Calculated properties

Ni11S24 (P2/m); r2SCAN, from the elastic constants; longitudinal sound speed of a polycrystal: 6.23 km/s; shear sound speed of a polycrystal: 3.72 km/s; Debye temperature from the elastic constants: 486 K
NaTcO5As (#15); r2SCAN, from the elastic constants; longitudinal sound speed of a polycrystal: 5.94 km/s; shear sound speed of a polycrystal: 3.29 km/s; Debye temperature from the elastic constants: 460 K
m-zirconium oxide; r2SCAN, from the elastic constants; longitudinal sound speed of a polycrystal: 7.34 km/s; shear sound speed of a polycrystal: 3.98 km/s; Debye temperature from the elastic constants: 574 K [experiment: ZrO2 (phase not stated): longitudinal speed of sound = 7020 m/s (ceramic, sample density 5.70 g/cm3), transverse speed of sound = 3660 m/s (ceramic, sample density 5.70 g/cm3)]
FeNaO3 (#63); r2SCAN, from the elastic constants; longitudinal sound speed of a polycrystal: 7.19 km/s; shear sound speed of a polycrystal: 4.20 km/s; Debye temperature from the elastic constants: 632 K
scandium orthoaluminate perovskite; r2SCAN, from the elastic constants; longitudinal sound speed of a polycrystal: 9.70 km/s; shear sound speed of a polycrystal: 5.54 km/s; Debye temperature from the elastic constants: 869 K [experiment: longitudinal speed of sound = 10.08 km/s (perovskite, isotropic aggregate value), transverse speed of sound = 4.86 km/s (polycrystal, bulk density 4.15 g/cm3)]
Mg2Fe5Cu2CdAl6 (P4/mmm); r2SCAN+rVV10, from the elastic constants; longitudinal sound speed of a polycrystal: 5.52 km/s; shear sound speed of a polycrystal: 3.25 km/s; Debye temperature from the elastic constants: 441 K